Simulation summary

Compound & Symmetry & Theory & Remark & Result \\
\hline
C1 Mg1 Se1 Zr1 & P3m1, no. 156 & PBE & doubtful & hole eff. mass (directional harmonic avg.) 6.022 m_0 \\
Al2 Ni9 Pd1 & P4/mmm, no. 123 & PBE & - & near-Fermi-level density of states (DOS, window half-width ≈ 0.4 eV) 1.128 states/eV per atom; spin polarization near the Fermi level -32.42 %; largest local spin magnetic moment μ_spin 0.502 μB \\
As1 Bi1 O6 Pb2 & P4/mmm, no. 123 & r2SCAN & doubtful: it includes the strain energy of another functional's geometry & formation energy per atom -1.0 eV per atom \\
Ir4CoAl3 & P3m1 & PET-OMat-S (machine-learned potential) & - & average volume per atom 14 Å^3/atom \\
AlWCP & P3m1 & PET-OMAD-S (machine-learned potential) & without LO-TO splitting & top zone-centre optical mode 583 1/cm \\
Ba1 P1 Pd2 Sb1 & P4mm, no. 99 & MACE-MPA-0 (machine-learned potential) & - & average volume per atom 24 Å^3/atom \\
Ga1 N3 Sc2 & P-3m1, no. 164 & PBE & - & average volume per atom 11 Å^3/atom \\
Se1 Te1 & C2, no. 5 & PBEsol & - & minimum distance from Te to any other atom 2.660 Å \\